free-standing (-111) slab of monoclinic (P21/c) Hf0.5Zr0.5O2 with 6 cation layers, Hf and Zr in alternate planes, bare, 2 Lu on Hf sites and 1 O vacancy per 44 Å² cell, dopants in the second cation layer | r2SCAN+rVV10 (remark: this method missed its lab check; includes a move of the O vacancy to the surface) | segregation energy from the film's middle (negative if favorable): -0.564 eV per Lu